Compound  Space group  Case  Theory  Remark  Result
bare WC(0001), ending in W  -  ordered monolayer of the carboxylic acid C11H5F17O2 (R-COOH → RCOO* + ½ H2, R = 1H,1H,2H,2H-perfluorodecyl), grafting density 2.28 molecules/nm², 1 per simulation cell  r2SCAN+rVV10 on rev-vdW-DF2 geometries  not checked against measurements  work function of the surface without the monolayer 5.15 eV
SiO₂/Si₀.₅Ge₀.₅(001) strained to Si  -  Si dangling bond (backed by two Si and one Ge, a centre of the Pb family) near the interface, 0.9 Å into the Si0.5Ge0.5 from interface 1, total charge 0, reaction: Si-H → bare Si + H on a nearby anion  HSE06  one path at one site in one model; this method missed its lab check  activation energy of the forward reaction 2.05 eV; reverse energy barrier 0.10 eV; energy difference between final and initial states, E_f − E_i 1.96 eV
hydroxylated wurtzite ZnO(0001) surface with 5.6 OH per nm² in bridge sites  -  Cl atom (in Cl4Ta; bonded to Ta, and to Zn of the surface) of reacted TaCl5 (split into Cl4Ta (on O and Zn) and Cl (on Zn)), 0.92 nm⁻² coverage  PBEsol ΔSCF on r2SCAN+rVV10 geometries  its lab check passed, but had no case like this; the slab has an unscreened polarization field; the slab's own field lowers the top's lines by roughly 0.2 eV against the substrate's; other products may be lower  Cl 2p3/2 core ionization energy (relative to the vacuum level of the surface with no adsorbate, calibrated using one experimental peak) 201.83 eV
tetragonal Ta (tantalum)  P4₂/mnm, no. 136  interstitial Rh atom  PBEsol on r2SCAN geometries  not checked against measurements  heat of solution of Rh from bulk rhodium 1.78 eV
zinc-blende gallium phosphide  -  Ru dopant on a Ga site, charge -1, spin 1, about C3v symmetry, nucleus: P with 1 Ru at 2.30 Å and 3 Ga at 2.33 to 2.37 Å, 2.3 Å from the atom with the most spin, mean of 3 alike  PBEsol on HSE06 geometries  the ground state is unsure  net spin within the atom's Voronoi cell 0.133 electrons
reaction Ru(acac)2(CO)2(g) + 5 O2(g) → Ru(s) + 4 CO2(g) + 8 CO(g) + 7 H2(g)  -  acac: acetylacetonate  rev-vdW-DF2  this method missed its lab check, putting depositions too far uphill  E_elec(products) − E_elec(reactants) -8.72 eV; ΔG_rxn (200 °C, each gas at 1 bar) -19.05 eV; ΔG_rxn (300 °C, each gas at 1 bar) -20.83 eV; ΔG_rxn (400 °C, each gas at 1 bar) -22.62 eV
thermal ALD of ZrSi2 on Si-terminated ZrSi2(021) (axes c < a < b) from ZrCpCl3, then Si3H8  -  doses: 10 Pa for 2 s then 100 Pa for 10 s, with 5 s purges  a mean-field microkinetic model on optB88-vdW//rev-vdW-DF2 (worse than guessing on published processes)  this model missed its lab check; the model has no sink for the precursor's carbon, so any that stays limits growth; no growth of ZrSi2, with solid SiC favoured; that may be false, as this functional puts deposition too far uphill  net per-cycle Si growth at 100 °C 0.00 atoms/nm²; net per-cycle Zr growth at 100 °C 0.00 atoms/nm²; net per-cycle Si growth at 200 °C 0.00 atoms/nm²; net per-cycle Zr growth at 200 °C 0.00 atoms/nm²; net per-cycle Si growth at 300 °C 0.0069 atoms/nm²; net per-cycle Zr growth at 300 °C 0.00 atoms/nm²
EtOH adsorbed on bare amorphous Al2O3  -  coverage 0.90 per nm², intact  ωB97M-V//r2SCAN+rVV10  not checked against measurements; one small patch, and a learned potential made the glass; at best metastable, as a reacted form is lower in r2SCAN+rVV10  adsorbate binding energy E_b (more negative = stronger binding) -1.56 eV
wet-etch step in which HCl in water breaks the Al-O bond of the Al₂O₃ cluster model Al(OH)F(H₂O)-OAl(OH)₂(H₂O)  -  3 extra explicit H2O, [preassociated etchant] = 1 M, via initial coordination of the entering group to the metal  r2SCAN-D4/SMD//B3LYP-D4  this method missed its lab check; the metal has fewer neighbors than in many solids, so may react far more easily than its film; the metal may hold too few waters; ωB97M-V's barriers on metals are below measured ones; forms with a further bridge, which can be much lower, were left out  Gibbs free energy barrier at 25 °C (largest rise from the reactants or any preceding minimum) 66.4 kJ mol⁻¹; common logarithm of the transition-state theory (TST) rate per bond per second with 1 molar pre-associated etchant at 25 °C 1.2
reaction H2* + F* → HF* + H* on Ru/Si-terminated CsCl-type RuSi(110) precovered with 15.4 F per nm²  -  simulation cell of 0.97 nm² in the surface plane  r2SCAN+rVV10//rev-vdW-DF2  not checked against measurements; the surface itself rearranges; the layer rearranges into a lower form than its reference; an adsorbed state may be short-lived; the layer has a lower arrangement that the search missed; the search may have missed a lower arrangement of the layer; may include a further rebuilding of the surface; the layer is metastable  reaction energy E_rxn, non-interacting separate adsorbates -0.52 eV
cubic AlAs (aluminum arsenide)  F4̄3m, no. 216  O_As substitutional defect at a 30° Shockley partial with As core, Burgers vector 1/6⟨112⟩, line along ⟨110⟩, glide plane (111), core structure: glide set, with its core atoms paired along the line, one defect per 16.1 Å of line  HSE06 on r2SCAN geometries  the same calculation in r2SCAN missed its lab check in Si; includes the potential of a charged line, which depends on the cell  E_b to the dislocation (E_b > 0 attractive), E_F − E_VBM = 0.68 eV 1.30 eV; E_b to the dislocation (E_b > 0 attractive), E_F − E_VBM = 1.34 eV 2.62 eV
Si(110) covered by 1 ML H (one per top Si atom)  -  etch step (*Si)(*SiH)SiI2 + I(g) → (*Si)SiI3 + *SiH• (I• breaking the Si-Si chain bond; once the site has reacted with 1 HI), lateral cell area of 1.25 nm²  r2SCAN+rVV10  other bonds change too; without the halogen atom's spin-orbit coupling  zero-point vibrational energy correction to the reaction energy, separated reactants to product -0.01 eV
Cl on O's site in amorphous Ga-Zn oxide (Ga:Zn = 2:1)  -  at an O site originally bonded to Ga at 1.87 Å, Ga at 1.90 Å, Ga at 1.94 Å  DD-PBE0  a learned potential made the glass; not checked against measurements; one site in one model  Fermi level, counted upwards from the conduction band minimum, at which the ion takes two electrons and parts into a neutral O vacancy and a distant ion (charge +1) -0.63 eV
amorphous InGaZnO_x (In/Ga/Zn molar ratio 3/2/1)  -  O atom (bonded to 1 In, 2 Ga and 1 Zn at 1.98 to 2.15 Å), pristine structure from quench run 6  HSE06 on r2SCAN geometries  such values missed their lab check; a learned potential made the glass  electric quadrupole coupling constant C_Q of the O-17 nucleus 2.25 MHz
Ir(CH₂CHCH₂)(CO)₃* on H-precovered Ir(211), 5.5 H nm⁻²  -  simulation cell of 1.82 nm² in the surface plane  RPBE//rev-vdW-DF2  the same calculation in rev-vdW-DF2 missed its lab check on clean surfaces; an adsorbed state may be short-lived; it may split as it lands  adsorption energy ΔE_ads (exothermic negative) -1.11 eV; change in E_ads with respect to the pristine surface (positive = less strongly bound) 0.61 eV
amorphous InZnO_x (In/Zn = 1/1)  -  O atom (bonded to 2 In and 2 Zn; 3.45 Å from the defect) at an O vacancy (charge +2; the missing O was bonded to 4 In; nearest metals In at 2.3 Å, In at 2.5 Å, In at 2.7 Å, In at 2.8 Å and Zn at 3.1 Å)  LAK on r2SCAN geometries  such values missed their lab check; a learned potential made the glass; includes a lasting rearrangement of the glass  electric quadrupole coupling constant C_Q of the O-17 nucleus 1.83 MHz
reaction Si2H6* → 2 SiH3* on Si-terminated IrSi(011) (axes b < a < c) precovered with 2.5 CH2CHCH2 per nm²  -  simulation cell of 1.57 nm² in the surface plane  r2SCAN+rVV10//rev-vdW-DF2  not checked against measurements; it may split as it lands  reaction energy E_rxn, non-interacting separate adsorbates -3.40 eV
baddeleyite-type hafnium oxide  -  complex formed by a Ba dopant on a Hf site and a F dopant on an O site, charge 0, spin 1/2, on the O site with 3 Hf at a mean 2.08 Å, about C1 symmetry, nucleus: Hf with 8 O at 2.04 to 2.88 Å, 2.16 Å from the atom with the most spin  PBEsol on HSE06 geometries  this charge is never the stable one; the isotropic part lacks core polarization  ¹⁷⁷Hf Fermi contact hyperfine interaction -8.73 MHz; ¹⁷⁷Hf anisotropic hyperfine parameter b (A∥ = a + 2b) -0.41 MHz
α-cristobalite SiO2(101) with 4.9 single silanols per nm²  -  band of the rock of CH3 bonded to N (mixed with the antisymmetric N-C stretch of CH3 bonded to N; the 4th highest in wavenumber of 4 such; 4 modes per cell) at the reacting site after the step O-H* + SiMe2(NMe2)2 → O-SiMe(NMe2)2* + CH4, 1.6 nm² cell  r2SCAN+rVV10  not checked against measurements; the product may have lower forms  surface-normal component of the infrared intensity per cell 72 km/mol
GeF₃-OSiH₃ + H₃O⁺ acid hydrolysis reaction (aqueous, Ge-O cleavage, SiGe oxide cluster model)  -  microsolvated by 3 extra waters, 1 mol/L etchant, associative route  ωB97M-V/C-PCM//B3LYP-D4  this method missed its lab check; no saddle was found, so a constrained structure stands in for it  activation free energy ΔG‡ from the isolated reactants to TS1 at 25 °C (H transfer with formation of the Ge-O bond) 40.1 kJ mol⁻¹
diamond-cubic germanium  Fd3̄m, no. 227  complex formed by an As substitutional and a single vacancy, lowest-energy configuration for each charge state  DD-r2SCAN  the spin is unsure  trap level E_t − E_v (0/-1) 0.14 eV; shift per unit pressure of the (0/-1) defect level measured from the valence band edge, E_T − E_V 0 meV/GPa; shift per unit pressure of the (0/-1) trap depth measured from the conduction band edge, E_C − E_T 48 meV/GPa
SiH₃SiH₂* on Si-terminated NiSi₂(111) precovered by CH₂CHCH₂* at 5.2 nm⁻²  -  simulation cell of 1.15 nm² in the surface plane  optB88-vdW//rev-vdW-DF2  the same calculation in rev-vdW-DF2 missed its lab check on clean surfaces; the surface itself rearranges; the layer rearranges into a higher form than its reference, and a lower one may exist; the layer has a lower arrangement that the search missed; the search may have missed a lower arrangement of the layer  reaction energy of formation from gaseous SiH₄ and gaseous H₂ 0.10 eV; change in E_ads with respect to the pristine surface (positive = less strongly bound) 0.85 eV
hexagonal Ti (titanium)  P6₃/mmc, no. 194  interstitial He atom, helium pressure of 1 bar, provided no compound is formed  RPBE on rescaled r2SCAN geometries  not checked against measurements  log₁₀ solubility of He (He/host atomic ratio) at 100 °C -47.4; log₁₀ solubility of He (He/host atomic ratio) at 400 °C -29.0; log₁₀ solubility of He (He/host atomic ratio) at 800 °C -20.4
the aqueous cleavage of the Si-Ge bond of SiH-Ge at a corner of a ten-atom cage cut from silicon and capped with H, as on a (111) face, with Si elsewhere (a cluster model of SiGe) by HF2⁻  -  3 further explicit waters, etchant at 1 mol/L, associative path  B3LYP-D4/C-PCM  this method missed its lab check; rough, as its top isn't a saddle; ωB97M-V's barriers for Ge and SiGe are far above those from measured etch rates  free energy difference at 25 °C between the two points that fix the ωB97M-V barrier (upper minus lower) 112.7 kJ mol⁻¹
aqueous cleavage of the Si-O bond of SiH(CH₃)₂-OSiH₃ (a cluster model of a silylated oxide or low-k film) by F⁻  -  microsolvated by 3 extra waters, 1 mol/L etchant, associative route  LC-ωPBE-D3(BJ)/SMD//B3LYP-D4  this method missed its lab check  Gibbs energy change ΔG for forming the prereaction complex from the separated reactants at 25 °C 42.2 kJ mol⁻¹; relative Gibbs energy of TS1 (Si-F formation, 25 °C, separated reactants taken as zero) 63.6 kJ mol⁻¹; Gibbs free energy change for forming the intermediate adduct from the separated reactants at 25 °C 64.8 kJ mol⁻¹; Gibbs free energy of TS2 (Si–O bond cleavage) relative to the separated reactants at 25 °C 78.6 kJ mol⁻¹; Gibbs energy ΔG of the post-reactive complex relative to the reactants at infinite separation (25 °C) 66.0 kJ mol⁻¹
reaction Rh(CH2CHCHCH2)(Cp)* → Rh(CH2CHCCH2)(Cp)* + H* on Rh(111) precovered with 1.9 (Cp) per nm²  -  simulation cell of 1.57 nm² in the surface plane  harmonic transition-state theory on rev-vdW-DF2  this method missed its lab check on clean surfaces' barriers; an adsorbate's ring lies on the surface, and has nearly left its metal; an adsorbed state may be short-lived; DFT didn't follow the whole path; may be too fast, as any rise to the separated fragments isn't counted  decadic logarithm of the forward rate coefficient in s⁻¹ at 200 °C 6.2; decadic logarithm of the forward rate coefficient in s⁻¹ at 300 °C 7.2; decadic logarithm of the forward rate coefficient in s⁻¹ at 400 °C 8.0
c-boron nitride  -  complex formed by a Si dopant on a B site and a B vacancy, charge -1, spin 1/2, about Cs symmetry, nucleus: Si with 4 N at 1.62 to 1.74 Å, part of the defect, 3.97 Å from the atom with the most spin  HSE06  the isotropic part lacks core polarization  Fermi-contact hyperfine coupling a for silicon-29 -0.92 MHz; anisotropic HF interaction constant b for ²⁹Si (defined by A∥ = a + 2b) -0.58 MHz
cubic cadmium telluride  -  complex formed by a P dopant on a Te site and a P dopant on a Te site, charge +2, C1 symmetry, local vibrational mode: the 3rd highest of 7 found about its light atoms, shared by the defect's P and P  RPBE at r2SCAN's lattice  -  harmonic frequency calculated in the 64-atom host supercell with one k-point 310 cm-1
amorphous In-Ga-Zn oxide (In:Ga:Zn = 1:4:1)  -  Zn atom (bonded to 4 O; 3.13 Å from the defect) at an O vacancy holding one H (charge +1; as H on metal; the missing O was bonded to 1 In, 1 Ga and 1 Zn; nearest metals Ga at 2.1 Å, Zn at 2.1 Å, In at 2.7 Å, Ga at 2.7 Å and Zn at 3.1 Å)  HSE06 on r2SCAN geometries  such values missed their lab check; a learned potential made the glass  QCC C_Q for Zn-67 -18.9 MHz
4H-SiC  P63mc  interstitial H next to interstitial O, net spin 1 μB at charge 0 and 0 μB at charge -1, in a metastable form at charge -1  r2SCAN + one-dimensional multiphonon theory with HSE06 coupling  one charge is never the lowest (negative U); one charge would lose its carrier to a band; such values missed their lab check badly, and real capture can be far faster  electron capture cross-section σ_n at 300 K via direct multiphonon emission, defect charge q = 0 before capture 4.9e-18 cm²
a Si vacancy with added 2 H near the interface of Si3N4 on Si(001)  -  1.2 Å into the Si from interface 1  HISS  one site in one model; one charge is only metastable; includes a wider rearrangement of the stack; the same calculation in HSE06 missed its lab check  +2/+1 CTL with respect to the VBM of Si -0.49 eV; +2/0 CTL with respect to the VBM of Si -0.64 eV; +1/0 CTL with respect to the VBM of Si -0.80 eV; 0/-1 CTL with respect to the VBM of Si 2.19 eV; 0/-2 CTL with respect to the VBM of Si 2.02 eV
acetylacetonate deligation of adsorbed Al(acac)(CH₃)₂ to Al(CH₃)₂* + acac* on the Co(0001) surface  -  acac: acetylacetonate  rev-vdW-DF2  this method missed its lab check; a lower path, on which other bonds change too, may exist; only an estimate, as no saddle converged; further bonds break past the saddle  intrinsic activation energy of the surface step, from the adsorbed reactant 1.18 eV; transition-state level on the energy profile, with the gas-phase reactant as zero -0.10 eV